Simulation summary

Q: What does r2SCAN meta-GGA give for SrAlSiH in P3m1, trigonal?
A: The maximum longitudinal thickness-mode coupling k_t² is 3.3 %, the max. longitudinal piezoelectric d coefficient is 8.9 pC/N, the piezoelectric coefficient e$_{33}$ along the direction of its maximum is 0.62 C/m², the max. clamped-film piezoelectric constant e31,f is 0.41 C/m², the largest longitudinal piezoelectric voltage constant (g$_{33}$,max) is 55.2 mV m/N and the maximum energy harvesting figure of merit e$_{31}$,f²/ε is 1.1 GPa.

Task: estimate the r2SCAN meta-GGA result for CaZnAsH in P3m1.
Answer: maximum longitudinal thickness-mode coupling k_t² 8.5 %, max. longitudinal piezoelectric d coefficient 16.1 pC/N, piezoelectric coefficient e$_{33}$ along the direction of its maximum 1.09 C/m², max. clamped-film piezoelectric constant e31,f 0.76 C/m², largest longitudinal piezoelectric voltage constant (g$_{33}$,max) 84.5 mV m/N and maximum energy harvesting figure of merit e$_{31}$,f²/ε 3.6 GPa

Task: estimate the r2SCAN meta-GGA result for Na$_3$AlF$_6$ in R3, rhombohedral.
Answer: maximum longitudinal thickness-mode coupling k_t² 17.8 %, max. longitudinal piezoelectric d coefficient 25.4 pC/N, maximum longitudinal piezoelectric stress coefficient e 0.97 C/m², largest longitudinal piezoelectric voltage constant (g$_{33}$,max) 260.1 mV m/N, hydrostatic piezoelectric coefficient d$_h$ 10.8 pC/N and largest shear piezoelectric strain constant 25.1 pC/N

Task: estimate the r2SCAN meta-GGA result for Ba4Sb2O in I4mm.
Answer: maximum longitudinal thickness-mode coupling k_t² 5.4 %, max. longitudinal piezoelectric d coefficient 16.0 pC/N, piezoelectric coefficient e$_{33}$ along the direction of its maximum 0.71 C/m², largest longitudinal piezoelectric voltage constant (g$_{33}$,max) 92.1 mV m/N, hydrostatic piezoelectric coefficient d$_h$ 8.4 pC/N and maximum shear piezoelectric coefficient over all crystal orientations 14.0 pC/N